Computed values

| compound | space group | system | method | remark | result | observed |
|---|---|---|---|---|---|---|
| Ti9Al3CN2 | #164 | - | PET-OMat-S (machine-learned potential) | - | energy of formation -0.86 eV/atom | - |
| Mg-Y-Ir-Au compound Mg3Y3Ir2Au | #189 | (10-10) surface, 19.1 Å film | DFT (PBEsol) | - | density of states within about 0.2 eV of the Fermi level 0.618 states/eV per atom | - |
| Cd2HgSe2Te | Cm | P substituting for Se (site 3 of 4), 1 in 12 | DFT-LDA | doubtful: it includes the strain energy of another functional's geometry | substitution energy 1.38 eV | - |
| LiInSi2O6 pyroxene | - | (001) surface, 7.6 Å film | DFT (PBEsol) | doubtful: the cell's symmetry or starting geometry may have kept it from a lower structure | surface energy 1.41 J/m2 | - |
| rubidium hexafluorobismuthate (RbBiF6) | #148 | neutral O_i center, 24-atom cell, from the pure elements | DFT (PBEsol) | - | defect formation energy 2.09 eV | - |
| LiBaP (lithium barium phosphide) | #187 | - | DD-PBE0 | - | theoretical widest gap near the Fermi level 1.400 eV; theoretical gap between filled and empty levels 1.400 eV | - |
| D022 MoNi3 | I4/mmm | - | r2SCAN meta-GGA | - | density of states within about 0.2 eV of the Fermi level 0.716 states/eV per atom; mean Fermi velocity 3.218 10⁵ m/s | - |
| Ru-Co compound RuCo6 | #148 | (10-11) surface, 12.4 Å film | r²SCAN+rVV10 | - | work function 4.54 eV | - |
| CaRhSn2 | Cmcm | (001) surface, 11.2 Å film | DFT (PBEsol) | - | density of states within about 0.2 eV of the Fermi level 0.509 states/eV per atom | - |
| ScCu5Ga7 | Cm | Si substituting for Ga (next to 4 Cu, 9 Ga and 1 Sc), 1 in 14 | HSE06 hybrid DFT | - | density of states within about 0.4 eV of the Fermi level 0.216 states/eV per atom | - |
| Ta-Pd-Al compound TaPd6Al | #123 | neutral V_Ta center, 32-atom cell, from the pure elements | DFT (PBEsol) | - | defect formation energy 3.28 eV | - |
| Ca-Co-Ni-Ga compound CaCoNi2Ga4 | #166 | (11-20) surface, 10.0 Å film | HSE06 hybrid DFT | doubtful: it includes the strain energy of another functional's geometry | surface energy 1.27 J/m2 | - |
| T′-La2CuO4 | I4/mmm | Y substituting for La, 1 in 10 | r2SCAN meta-GGA | - | density of states within about 0.4 eV of the Fermi level 0.136 states/eV per atom | - |
| Rh-Zn compound Rh5Zn | #123 | (101) surface, 7.8 Å film | r²SCAN+D3(BJ)-ATM | - | work function 4.54 eV | - |
| La2Ni2GeSi | #187 | (11-20) surface, 8.1 Å film | DFT (PBEsol) | - | density of states within about 0.2 eV of the Fermi level 1.127 states/eV per atom | - |
| InGa2AlO6 (indium gallium aluminum oxide) | #148 | (11-20) surface, 7.8 Å film | HSE06 hybrid DFT | - | mean distance to the nearest neighbour 1.868 Å; distance between the film's outermost nuclei 7.337 Å; shortest distance between two atoms 1.766 Å | - |
| Zn3STe2 | #21 | Ag_Zn center (next to 4 Te), 1 in 12 | HSE06 hybrid DFT | doubtful: it includes the strain energy of another functional's geometry | substitution energy 1.36 eV | - |
| VFe4AlSi2 (vanadium iron aluminum silicide) | #166 | - | DFT (PBEsol) | doubtful: the gap is so narrow that the bands may be inverted | mean electron mass 1.87 m_e | - |
| Ta-Nb-Mo compound TaNb2Mo3 | #38 | (010) surface, 6.4 Å film | HSE06 hybrid DFT | - | density of states within about 0.2 eV of the Fermi level 0.886 states/eV per atom | - |
| Nb-Co compound Nb2Co | #140 | - | DFT (PBEsol) | - | volume 15.1 Å³/atom | - |
| VCoNi2Si5 (vanadium cobalt nickel silicide) | #44 | - | HSE06 hybrid DFT | doubtful: it includes the strain energy of another functional's geometry | energy of formation -0.38 eV/atom | - |
| AsSBr | #11 | 2D sheet, 3 layers | r²SCAN+D3(BJ) | - | theoretical smallest direct gap 1.617 eV | - |
| Ti-Pd-Zn compound Ti4Pd5Zn | #123 | Li_Pd center (site 3 of 3), 1 in 20 | r2SCAN meta-GGA | - | substitution energy 1.16 eV | - |
| Rb2KTaNb2O9 | P3m1 | - | N12 | - | energy of formation -2.49 eV/atom | - |
| Ti3CrCN3 | #160 | - | DFT (PBEsol) | - | energy of formation -1.34 eV/atom | - |
| Pd-Ag compound PdAg15 | #187 | - | r2SCAN meta-GGA | - | lattice constant a 5.788 Å; lattice constant c 9.487 Å | - |
| Sc2ZnAl | P4/mmm | - | PET-MAD-S 1.6 (machine-learned potential) | - | lowest optical phonon at the zone centre (negative if imaginary) 148.2 cm⁻¹ | - |
| magnetite (ferroferric oxide) | - | Cl_O center, 1 in 16 | DFT (PBEsol) | doubtful: the cells may be in different spin or electronic states, so their differences needn't come from the stated change | substitution energy 3.37 eV | - |
| stannite CZGS | - | In_Zn center, 1 in 5 | HSE06 hybrid DFT | - | theoretical widest gap near the Fermi level 1.294 eV; theoretical gap between filled and empty levels 0.000 eV | undoped Cu2ZnGeS4 (stannite, I-42m): band gap = 2.25 eV (300 K, direct) |
| Sc-Ni-Cu compound Sc4NiCu3 | #123 | neutral Ni_Cu center (site 2 of 2), 32-atom cell, from the pure elements | r²SCAN+rVV10 | - | defect formation energy -0.39 eV | - |
| FeRh2Al3 | P4/mmm | neutral Fe vacancy, 24-atom cell | r2SCAN meta-GGA | - | density of states within about 0.4 eV of the Fermi level 0.313 states/eV per atom | - |
| V-Al compound V2Al | #139 | - | MS1 | - | density of states within about 0.4 eV of the Fermi level 0.940 states/eV per atom | - |